Calculated properties

compound & system & functional & remark & total electron-impact ionization cross section at 100 eV [Å²] & total electron-impact ionization cross section at 200 eV [Å²] & total electron-impact ionization cross section at 500 eV [Å²] & total electron-impact ionization cross section at 1000 eV [Å²] \\
\hline
gaseous GeH2Me2 & name: dimethylgermane & binary-encounter-Bethe (BEB) theory on G0W0 levels//ωB97X-D3(BJ) & not checked against measurements & 10.3 & 7.83 & 4.44 & 2.65 \\
gaseous CF2=C=CF2 & name: tetrafluoroallene & binary-encounter-Bethe (BEB) theory on G0W0 levels//ωB97X-D3(BJ) & not checked against measurements & 9.45 & 8.52 & 5.56 & 3.53 \\
gaseous ZrCl(OMe)3 & name: chlorotrimethoxozirconium & binary-encounter-Bethe (BEB) theory on G0W0 levels//ωB97X-D3(BJ) & not checked against measurements & 22.2 & 18.0 & 10.7 & 6.54 \\
gaseous ZnHMe & name: hydrido(methyl)zinc & binary-encounter-Bethe (BEB) theory on G0W0 levels//ωB97X-D3(BJ) & not checked against measurements & 6.73 & 5.70 & 3.70 & 2.38 \\